| crystal | space group | system | method | remark | result |
|---|---|---|---|---|---|
| Ti2WAl5 | #25 | +2% biaxial strain in the (001) plane | r2SCAN meta-GGA | - | electronic density of states near the Fermi level (within about 0.2 eV) 0.507 states/eV per atom |
| WC-type molybdenum phosphide | - | - | rSCAN | - | electronic density of states near the Fermi level (within about 0.2 eV) 0.381 states/eV per atom; ⟨v_F⟩ 6.279 10⁵ m/s |
| NbTiN2 | #123 | - | DFT (PBEsol) | - | electronic density of states near the Fermi level (within about 0.2 eV) 0.431 states/eV per atom; ⟨v_F⟩ 8.409 10⁵ m/s |
| Hf4ZrC5 | #166 | -1.5% biaxial strain in the (0001) plane | DFT (PBE) | - | electronic density of states near the Fermi level (within about 0.2 eV) 0.141 states/eV per atom |
| NbTaV2Si4 | Pmm2 | - | DFT (PBE) | - | electronic density of states near the Fermi level (within about 0.2 eV) 0.414 states/eV per atom |
| Cu | Fm-3m | - | DFT-LDA | - | electronic density of states near the Fermi level (within about 0.2 eV) 0.297 states/eV per atom; ⟨v_F⟩ 10.98 10⁵ m/s |
| Mn6SnBi | #187 | -3% biaxial strain in the (11-20) plane, other dimensions held | DFT-LDA | doubtful | electronic density of states near the Fermi level (within about 0.2 eV) 0.922 states/eV per atom; spin polarisation near the Fermi level 4.28 % |
| HfMoS2Te2 | #156 | +1.6% biaxial strain in the (0001) plane, other dimensions held | DFT (PBEsol) | - | electronic density of states near the Fermi level (within about 0.2 eV) 0.378 states/eV per atom |
| Sn2Si3C4Ge | #156 | - | rev-vdW-DF2 | - | electronic density of states near the Fermi level (within about 0.2 eV) 0.160 states/eV per atom |
| niobium diselenide | - | ultrathin sheet | r2SCAN meta-GGA | - | electronic density of states near the Fermi level (within about 0.2 eV) 0.856 states/eV per atom |
| B2AlP2N | P3m1 | - | MS2 | - | electronic density of states near the Fermi level (within about 0.2 eV) 0.247 states/eV per atom |
| LuLaTe6 | - | ultrathin sheet, -0.75% biaxial strain in its plane | DFT (PBE) | doubtful | electronic density of states near the Fermi level (within about 0.2 eV) 0.238 states/eV per atom |